[BEEF-vdW] Ta2Ru3Al (space group P4/mmm), (110) surface, 8.8 Å film (remark: doubtful): near-Fermi-level density of states (DOS, window half-width ≈ 0.2 eV) = 0.490 states/eV per atom
[r2SCAN+SOC] Ga4AlP3As2 (space group R3m) (remark: doubtful): conduction-band effective mass = 0.20 m0